Calculated properties

Crystal & Space group & Case & Theory & Remark & Result \\
\hline
orthorhombic Hf$_3$Zr$_5$O$_4$ & Imm2 & - & r2SCAN meta-GGA & - & formation energy -1.9 eV/atom \\
Ga4AlN4P & Imm2 & - & r2SCAN+D3(BJ)+SOC & - & D(E) averaged from about 0.4 eV below to about 0.4 eV above E$_F$ 0.041 states/eV per atom \\
monoclinic Mg$_2$Hg$_4$S$_2$Te$_3$Se & Cm & - & MACE-MPA-0 (machine-learned potential) & - & speed of sound (shear waves, polycrystal) 1.487 km s⁻¹; Debye characteristic temperature from elastic data 157.6 K \\
Ca2MnI6 & P-31m & - & rVV10 & - & G$_{VRH}$ 8.55 GPa; polycrystalline Young's modulus (Hill) 22.04 GPa; single-crystal elastic constant C11 36.86 GPa; single-crystal elastic constant C12 11.56 GPa; single-crystal elastic constant C13 9.59 GPa; single-crystal elastic constant C33 24.72 GPa \\
cubic Mg$_2$NiAg & Fm$\bar{3}$m & (110) surface, 8.9-Å-thick slab & DFT (PBEsol) & - & D(E) averaged from about 0.2 eV below to about 0.2 eV above E$_F$ 0.452 states/eV per atom \\
monoclinic CoCl$_3$ & C2/m & two-dimensional structure, 2 ML & HSE06 hybrid DFT & - & computed direct gap E$_g$,dir 3.499 eV \\
rhombohedral ZrTiC$_2$ & R$\bar{3}$m & (11$\bar{2}$0) surface, 8.0-Å-thick slab & r2SCAN+rVV10 & doubtful: it includes the strain energy of another functional's geometry & surface energy 3.8 J/m2 \\
monoclinic BiIn$_3$Se$_6$ & P2$_1$/m & (010) surface, 8.3-Å-thick slab & DFT-LDA & doubtful: it includes the strain energy of another functional's geometry & surface energy 0.4 J/m2 \\
tetragonal PuMn$_2$Si$_2$ & I4/mmm & - & mBEEF & doubtful & computed band gap 0.0 eV \\
Hf2NiCu3Ga2 & P3m1 & (11-20) surface, 10.3 Å film & r2SCAN meta-GGA & - & D(E) averaged from about 0.2 eV below to about 0.2 eV above E$_F$ 0.572 states/eV per atom \\
tetragonal TiMoN & P4/nmm & - & DFT-LDA & - & D(E) averaged from about 0.4 eV below to about 0.4 eV above E$_F$ 0.570 states/eV per atom \\
trigonal ZrNbAlC & P$\bar{3}$m1 & (11$\bar{2}$0) surface, 8.0-Å-thick slab & DFT (PBEsol) & - & D(E) averaged from about 0.2 eV below to about 0.2 eV above E$_F$ 0.668 states/eV per atom \\
Ca6SeTe5 & C2/m & - & HSE06 hybrid DFT & - & density ρ 4.213 g cm⁻³; mean distance to the closest neighbouring atom 3.099 Å; a-axis length 7.734 Å; lattice parameter b 13.39 Å; length of lattice vector c 7.729 Å; β (conventional cell) 109.5 ° \\
hexagonal SrCuAs & P$\bar{6}$m2 & - & DFT-LDA & doubtful: it includes the strain energy of another functional's geometry & formation energy -0.8 eV/atom \\
monoclinic Ba$_2$CaUO$_6$ & P2$_1$/c & - & r2SCAN meta-GGA & - & mean atomic volume 16 Å^3/atom \\
rhombohedral Ga$_7$P$_2$As$_4$Sb & R3m & Ga-site Si (Si$_{\mathrm{Ga}}$) (site 3 of 7), 1-in-21 replacement & DFT (PBEsol) & doubtful: it relaxed to a cell whose proportions differ from the given one's by over 8% & ΔE$_{sub}$ 1.0 eV \\